Calculated properties

r2SCAN+rVV10 on rev-vdW-DF2 geometries gives an ordered monolayer of the thiol C18H38S (R-SH → RS* + ½ H2, R = octadecyl) on clean copper (111) surface (molecular coverage 3.64 nm⁻², 1 per periodic cell) (remark: this kind of calculation missed its lab check; without the metal adatoms that real thiolates bind; such changes were mostly too negative) a change in work function on coating of -1.05 eV.